First-principles data

OH-terminated α-cristobalite SiO<sub>2</sub>(101) with 4.9 single Si-OH groups per nm², band of the symmetric C-H stretch of CH3 bonded to Si (3 modes per cell) at the reacting site before the step O-SiMe3* + SiCl4 → O-SiCl3* + SiMe3Cl (earlier: SiMe3(NMe2) binds at O-H and loses NMe2 as HNMe2), cell area 1.6 nm²
functional: rev-vdW-DF2
remark: such values missed their lab check in r2SCAN+rVV10
harmonic wavenumber (intensity-weighted mean): 2931 cm-1